monoclinic Au6ZnGe2 [C2/m] / r²SCAN / mean Bader charge (Au): -0.28 e / mean Bader charge (Zn): 0.64 e / mean Bader charge (Ge): 0.52 e
monoclinic LiCrP2S7 [C2] / r2SCAN+rVV10 / electron density of states mass: 9.5 m_e / effective density of conduction states at 300 K: 7.3e+20 per cm³ / distance to the next conduction band of its spin: 0.07 eV / hole mass: 4.1 m_e / hole density of states mass: 6.1 m_e / effective density of valence states at 300 K: 3.8e+20 per cm³
HgSb2Se4 [C2/m] / r2SCAN+rVV10 / energy above hull: 1 meV/atom / cohesive energy: 2.73 eV/atom / density: 6.47 g/cm³ / formation energy with spin-orbit coupling: -0.273 eV/atom
Ta5Mo2 [C2/m] / r²SCAN / unscreened plasma energy of free electrons: 6.27 eV / least unscreened plasma energy over polarisations: 5.37 eV / lowest plasmon: 22.91 eV / plasmonic quality −ε1/ε2 at 633 nm: 0.02 / sunlight absorbed by an opaque piece: 35 % / daylight through a 10 nm film: 22 %
monoclinic Rb2CeBr6 [P21/c] / r2SCAN+rVV10 / hole mass (normal to the ab plane): 2.0 m_e / hole mass (along b): 3.6 m_e / hole mass (along a): 4.0 m_e
orthorhombic CuHgSeCl [Pbam] / r²SCAN / field gradient Vzz (Cu): 9.75 ×10²¹ V/m² / field gradient's asymmetry (Cu): 0.24 / quadrupole coupling size (Cu): 51.9 MHz / highest NQR line (Cu): 26.2 MHz / field gradient Vzz (Se): -20.7 ×10²¹ V/m² / field gradient's asymmetry (Se): 0.14
trigonal Rb2Sn2SbP [P3m1] / r2SCAN+rVV10 shifted to the HSE06 gap / computed onset above band gap: 0.12 eV / onset of direct absorption at 10 per μm: 2.05 eV / direct absorption at 589 nm: 12 per μm / efficiency of an ideal solar cell 0.5 μm thick by direct absorption: 17.3 %
rhombohedral Rb4KTl3Cl8 [R-3m] / r2SCAN+rVV10 / electron density of states mass: 0.57 m_e / effective density of conduction states at 300 K: 1.1e+19 per cm³ / distance to the next conduction band: 0.44 eV / hole mass: 4.8 m_e / hole density of states mass: 11 m_e / effective density of valence states at 300 K: 8.7e+20 per cm³